- amorphous Ga-Zn-O with Ga:Zn = 5:1, Ga atom (bonded to 5 O; 3.69 Å from the defect) at an O vacancy (charge +2; the missing O was bonded to 3 Ga; nearest metals Ga at 1.9 Å, Ga at 2.2 Å, Ga at 2.3 Å, Ga at 3.0 Å and Ga at 3.5 Å): r2SCAN (remark: such values missed their lab check; a learned potential made the glass) ⁷¹Ga quadrupolar coupling constant C_Q -17.0 MHz, electric field gradient asymmetry parameter 0.52
- amorphous In-Ga-O with In:Ga = 1:5, Ga atom (bonded to 4 O; 3.33 Å from the defect) at an O vacancy holding two H (charge 0; as two H on metals; the missing O was bonded to 3 Ga; nearest metals Ga at 2.0 Å, Ga at 2.1 Å, Ga at 2.5 Å, Ga at 3.4 Å and In at 3.5 Å): LAK on r2SCAN geometries (remark: such values missed their lab check; a learned potential made the glass) ⁷¹Ga quadrupolar coupling constant C_Q 14.9 MHz
- amorphous In-Ga-Zn oxide (In:Ga:Zn = 1:4:1), Ga atom (bonded to 6 O at 1.84 to 2.12 Å), defect-free, quenched sample 8: r2SCAN with semicore states (remark: such values missed their lab check; a learned potential made the glass) ⁷¹Ga quadrupolar coupling constant C_Q -27.9 MHz
- amorphous In-Ga-Zn oxide (In:Ga:Zn = 2:3:1), Ga atom (bonded to 5 O; 3.81 Å from the defect) at interstitial H (charge -1; as a hydroxyl; nearest metals In at 2.6 Å, Ga at 2.8 Å, In at 2.9 Å, Ga at 3.0 Å and In at 3.1 Å): LAK on r2SCAN geometries (remark: such values missed their lab check; a learned potential made the glass; metals trap two of the electrons, and in HSE06 such forms are almost never as stable as charge +1; includes a lasting rearrangement of the glass) ⁷¹Ga quadrupolar coupling constant C_Q 9.6 MHz
- amorphous Ga-Zn-O with Ga:Zn = 2:1, Ga atom (bonded to 4 O at 1.81 to 1.94 Å), pristine structure from quench run 3: LAK on r2SCAN geometries (remark: such values missed their lab check; a learned potential made the glass) ⁷¹Ga quadrupolar coupling constant C_Q 16.0 MHz
- amorphous In-Ga-O with In:Ga = 1:2, Ga atom (neighbours O at 1.81, 1.89 and 1.92 Å; H at 1.54 Å; nearest metal Ga at 2.93 Å; 1.54 Å from the defect) at an O vacancy with two H 3.5 and 4.1 Å away (charge 0; as two H on metals; the missing O was bonded to 1 In and 2 Ga; the metals nearest to the vacant site are Ga at 2.0 Å, In at 2.0 Å, Ga at 2.3 Å, In at 3.0 Å and In at 3.5 Å): HSE06 on r2SCAN geometries (remark: such values missed their lab check; a learned potential made the glass) ⁷¹Ga quadrupolar coupling constant C_Q -23.2 MHz, electric field gradient asymmetry parameter 0.81
- amorphous Ga-Zn-O with Ga:Zn = 1:1, Ga atom (bonded to 4 O; 3.53 Å from the defect) at an O vacancy with one H 2.2 Å away (charge -1; as H on metal; the missing O was bonded to 1 Ga and 3 Zn; the metals nearest to the vacant site are Zn at 1.5 Å, Zn at 1.9 Å, Zn at 2.1 Å, Ga at 2.3 Å and Ga at 3.4 Å): r2SCAN (remark: such values missed their lab check; a learned potential made the glass; the structure isn't a minimum in HSE06; metals trap two of the electrons) ⁷¹Ga quadrupolar coupling constant C_Q 10.5 MHz, electric field gradient asymmetry parameter 0.86
- amorphous Ga2O3, Ga atom (bonded to 5 O at 1.83 to 2.16 Å), defect-free, quenched sample 5: LAK on r2SCAN geometries (remark: such values missed their lab check; a learned potential made the glass) ⁷¹Ga quadrupolar coupling constant C_Q -21.0 MHz